crystal	case	method	remark	result
surface reaction AlI(ads) + H(ads) → Al(ads) + HI(ads) on Al/Ir-terminated IrAl(110)	-	harmonic transition-state theory on optB88-vdW//rev-vdW-DF2	the same calculation in rev-vdW-DF2 missed its lab check on barriers; probably too high; only an estimate, as no saddle converged	log₁₀(k_1/s⁻¹), forward step, per site with θ = 1 for each adsorbed reactant, T = 200 °C -12.8; log₁₀(k_1/s⁻¹), forward step, per site with θ = 1 for each adsorbed reactant, T = 300 °C -8.1; log₁₀(k_1/s⁻¹), forward step, per site with θ = 1 for each adsorbed reactant, T = 400 °C -4.9; log10 of the reverse reaction rate per site in s⁻¹ at unit coverages and 300 °C 10.0
gas-phase reaction Ru(MeCp)(dmpd) → Ru(dmpd) + MeCp	dmpd: 2,4-dimethylpentadienyl	r²SCAN-D4//PBE0-D3(BJ)	not checked against measurements	bond dissociation enthalpy at 298 K 499.9 kJ mol⁻¹
zinc-blende Al0.67Sc0.33N doped with 18.8% Be on the cation sublattice and compensated by 6.25% vacancies on the N sublattice	stress-free, one quasi-random Al23Sc16Be9N45 cell	r²SCAN	not checked against measurements	unit-cell parameter a 4.493 Å
normal spinel Al2MgO4	point defect B_Al	r²SCAN	-	number of unpaired electrons (q = +3) 1; number of unpaired electrons (q = +2) 0.0; number of unpaired electrons (q = +1) 1; number of unpaired electrons (q = 0) 0.0; number of unpaired electrons (q = -2) 0.0
amorphous Ga-Zn-O with Ga:Zn = 1:1	Zn atom (bonded to 4 O; 2.97 Å from the defect) at interstitial H (charge -1; as a hydroxyl; nearest metals Ga at 2.3 Å, Zn at 2.5 Å, Zn at 2.8 Å, Zn at 2.9 Å and Zn at 3.0 Å)	r²SCAN	not checked against measurements; a learned potential made the glass; metals trap two of the electrons, and in HSE06 such forms are almost never as stable as charge +1; includes a lasting rearrangement of the glass; without the cell's charged background, about 0.2 eV higher per unit of positive charge; with the core hole its sign may differ	ΔE_B(Zn 1s, initial state) with respect to the pristine-film Zn average -0.30 eV; initial-state Zn 1s core-level shift (CLS) from the same atom's binding energy in the pristine structure 0.23 eV
gaseous CoF2Cl	name: chlorodifluorocobalt	CCSD(T)//ωB97X-D3(BJ)	not checked against measurements	VIE 12.28 eV; EA_vert 3.75 eV; adiabatic electron affinity E_ea 4.03 eV
baddeleyite (O2Zr)	point defect N_i, charge -2, spin 1/2, about C1 symmetry	PBEsol on HSE06 geometries	this charge is never the stable one	combined contribution of all nitrogen atoms to the net spin magnetisation 0.66 electrons; combined contribution of all oxygen atoms to the net spin magnetisation 0.33 electrons; combined contribution of all zirconium atoms to the net spin magnetisation 0.01 electrons
isolated neutral Sc–Ba diatomic system	lowest electronic state found, relative to the separate atoms	scalar-relativistic ωB97M-V	not checked against measurements	energy relative to the separated atoms at R = 2 Å 4.717 eV; energy relative to the separated atoms at R = 2.2 Å 2.257 eV; energy relative to the separated atoms at R = 2.4 Å 1.246 eV; energy relative to the separated atoms at R = 2.6 Å 0.755 eV
solid C12H26Br2N2Si (SMILES CC1C(C)N(C(C)(C)C)[Si](Br)(Br)N1C(C)(C)C)	molecular crystal, space group P21/c, 4 formula units per primitive cell, an ordered model of a disordered crystal	r²SCAN-D4//rev-vdW-DF2	the same calculation in rev-vdW-DF2 missed its lab check on differences between like compounds	static-lattice sublimation energy 86.1 kJ mol⁻¹; sublimation enthalpy at 298 K, estimated as the static lattice energy magnitude minus 2RT 81.1 kJ mol⁻¹; D4 dispersion contribution to the static sublimation energy 61.2 kJ mol⁻¹
InGaZnO4 (amorphous, quench rate = 270 K/ps)	Zn atom (bonded to 4 O; 3.55 Å from the defect) at an O vacancy holding two H (charge +2; as one H on metal and a hydroxyl; the missing O was bonded to 2 In and 1 Ga; nearest metals Ga at 1.8 Å, In at 2.4 Å, Zn at 2.9 Å, In at 3.0 Å and In at 3.7 Å)	LAK on r²SCAN geometries	such values missed their lab check; a learned potential made the glass	zinc-67 quadrupolar coupling C_Q 29.1 MHz
Si (Fd-3m) with As on 3.12% of the Si sites (1.5×10²¹ cm⁻³)	periodic array of neutral dopants, at the undoped r2SCAN lattice, no spin-orbit coupling	LAK on r²SCAN geometries	not checked against measurements	band velocity renormalization v/v_undoped at the Fermi surface (corrected for Brillouin-zone folding) 0.98; Bloch character of the unfolded band at the Fermi energy 88 %; projection of the band onto As atoms at the Fermi surface 7.2 %; projection of the pristine host band onto the atom the dopant replaces, at the Fermi surface 3.1 %
CH2C* → CHC* + H* on the N-terminated ε-TaN(10-11) surface	-	optB88-vdW//rev-vdW-DF2	not checked against measurements	reaction energy at infinite separation of the adsorbed species -0.41 eV
free-standing TiO2(001) thin film (rutile, P42/mnm, 10 cation layers)	2×2 cell, with 12 H2O taken up on each face per 84 Å² cell	PBEsol on r²SCAN+rVV10 geometries	not checked against measurements; these methods wrongly put other TiO2 phases below rutile	energy relative to bulk rutile (P42/mnm) and isolated H2O at 0 K -243.9 meV per cation
tetragonal (P42/nmc) Hf0.5Zr0.5O2 with Ca on 6.25% of the cation sites and compensating vacancies on 3.12% of the O sites	clamped to the polar phase's (001) plane at -2% biaxial strain, in its own lowest orientation, one quasi-random Hf15Zr15Ca2O62 cell	r²SCAN+rVV10	the tetragonal cell is distorted, and is tetragonal only on average	mean atomic charge of Ca from Bader analysis 1.60 e; mean atomic charge of Hf from Bader analysis 2.72 e; mean atomic charge of Zr from Bader analysis 2.69 e; mean atomic charge of O from Bader analysis -1.36 e
Si(100)-(2×1), with one F on each dimer atom	C atom (in CH3; bonded to 3 H, and to Si of the surface) of reacted AlMe3 (split into C2H6AlF (with F from the slab, on F) and CH3 (on Si)), coverage 0.85 per nm²	r²SCAN ΔSCF on r²SCAN+rVV10 geometries	its lab check passed, but had no case like this; other products may be lower	C 1s XPS peak position on a binding-energy scale zeroed at the adsorbate-free surface's vacuum level and calibrated with one measured line 289.94 eV
hydroxylated (0001) surface of α-Al2O3 with a bridging OH density of 15.3 nm⁻²	reaction O-H* + Si2Cl6 → O-Si(SiCl3)Cl2* + HCl (first ligand exchange; SiCl3 = trichlorosilyl), 1.37 nm² cell	HSE06-D3(BJ)//r²SCAN+rVV10	not checked against measurements	energy of the separated products relative to the separated reactants, at the best site found -1.25 eV